Formula  Space group  Case  Theory  Theoretical widest gap near the Fermi level [eV]  Theoretical gap between filled and empty levels [eV]
ordered Ge0.25Si0.75  P2/m  neutral Si_{i} center, 32-atom cell  PBE0  1.126  1.126